Within DFT-r2SCAN, an In atom (bonded to 6 O; 3.65 Å from the defect) at an O vacancy holding two H (charge +2; as one H on metal and a hydroxyl; the missing O was bonded to 2 In and 2 Zn; nearest metals Zn at 1.9 Å, In at 2.1 Å, Zn at 2.6 Å, In at 3.0 Å and In at 3.6 Å) in amorphous ternary oxide containing indium and zinc in a mole ratio of 1 to 1 (remark: not checked against measurements; a learned potential made the glass; without the cell's charged background, about 0.2 eV higher per unit of positive charge; with the core hole its sign may differ) is found to have an In 1s binding energy shift without final-state effects, relative to the In average in the defect-free film of -0.16 eV and an In 1s binding energy shift without final-state effects, relative to the same atom in the absence of the defect of -0.06 eV.
AlAs in F-43m (strained along the (100) plane normal, no lateral cell relaxation) was studied in DFT-r2SCAN, where its frequency of the softest non-translational phonon mode in a small supercell under 33% tensile strain (negative values denote imaginary modes) equals 1.29 THz.
An added Cl atom (bonded to 3 Mo at 2.47 to 2.75 Å; 1.4 Å into the monolayer MoS2 from the interface) at Cl on S's site with added H (charge +1; spin moment 1 μB; 0.6 Å into the monolayer MoS2 from the interface) in a stack of a-HfO2 on monolayer MoS2 was studied in HSE06 on HSE06+D3(BJ) geometries (remark: one small model of the interface), where its ground-state IAO charge of Cl equals -0.19 e.
the reaction CH3OH* → CH3* + OH* on Ir(111) precovered with 3.9 CO per nm² (1.03 nm² cell) was studied in harmonic transition-state theory on r2SCAN+rVV10//rev-vdW-DF2 (remark: the same calculation in rev-vdW-DF2 missed its lab check on clean surfaces' barriers), where its log10 k_fwd (s⁻¹) at 200 °C equals -8.1, its log10 k_fwd (s⁻¹) at 300 °C equals -4.4, its log10 k_fwd (s⁻¹) at 400 °C equals -1.7, its log10 of the reverse rate constant in s⁻¹ at 300 °C, per site at unit coverages equals -4.7 and its log10(reaction probability per collision from the gas) at 300 °C, site blocking by the layer ignored equals -14.3.